| Compound | Space group | Case | Method | Remark | Result |
|---|---|---|---|---|---|
| trigonal ordered Mg0.25Zn0.75O | P3m1 | neutral O vacancy (V_{O}) (site 3 of 4), 32-atom cell, μ_i = μ_i(pure element) | GGA-PBEsol | - | defect formation energy 5.32 eV |
| spinel CdCr2Se4 | Fd-3m | - | r2SCAN0 | - | largest spin moment on one atom 3.241 μB |
| cubic K2MoCl6 (potassium hexachloromolybdate(IV)) | Fm-3m | - | GGA-PBEsol | - | density of states within about 0.2 eV of the Fermi level 0.551 states/eV per atom; spin polarisation near the Fermi level 100 %; largest spin moment on one atom 1.274 μB |
| zinc-blende GaSb | F-43m | (110) surface, 13.2 Å film | GGA-PBE | - | surface energy 0.45 J/m2 |
| monoclinic ZrSi2 (zirconium disilicide) | C2/c | - | GGA-PBE | - | density of states within about 0.4 eV of the Fermi level 0.254 states/eV per atom |
| tetragonal WReO6 | P4/mmm | W-site Ta (Ta_{W}), 1 out of 4 | GGA-PBEsol | doubtful | substitution energy -1.31 eV |
| monoclinic ordered In0.25Ga0.75As0.75Sb0.25 | Cm | - | GGA-PBEsol | - | energy of formation -0.22 eV/atom |
| HfZr4N5 | R-3m | - | GGA-PBEsol | - | density of states within about 0.4 eV of the Fermi level 0.322 states/eV per atom |
| monoclinic MgCd4HgS6 | Cm | - | SevenNet-0 (machine-learned potential) | - | shear modulus (Hill average) 15.07 GPa; Young's modulus (Hill average) 41.21 GPa; highest zone-centre vibration of the computed cell 311.3 cm⁻¹; Poisson's ratio (Hill average) 0.367; longitudinal speed of sound in a polycrystal 3.935 km/s; transverse speed of sound in a polycrystal 1.803 km/s |
| α-NaHg | - | (001) surface, 8.0 Å thick film | GGA-PBE | - | density of states within about 0.2 eV of the Fermi level 0.451 states/eV per atom |
| orthorhombic Fe2Pt3Ni3 | Pmm2 | - | PET-OMat-S (machine-learned potential) | - | bulk modulus 144 GPa |
| trigonal CoNiCu | P3m1 | - | GGA-PBEsol | - | density of states within about 0.2 eV of the Fermi level 1.056 states/eV per atom; mean Fermi velocity 3.010 10⁵ m/s; spin polarisation near the Fermi level -67.26 %; largest spin moment on one atom 1.570 μB |
| ferroelectric lithium tantalate | - | Ta-site Hf (Hf_{Ta}), 1 out of 8 | GGA-PBE | - | net spin moment of the cell 0.999 μB; largest spin moment on one atom 0.083 μB |
| triclinic H4NiPdS2O10 | P-1 | - | MACE-MPA-0 (machine-learned potential) | - | elastic Debye temperature 362.0 K |
| rhombohedral SnPbZrTiO6 | R3m | - | r2SCAN+rVV10 | - | energy of formation -2.64 eV/atom |
| Al3PAs2 | Imm2 | neutral Al vacancy (next to 2 As and 2 P), 30-atom cell, from the pure elements | r²SCAN | - | defect formation energy 5.03 eV |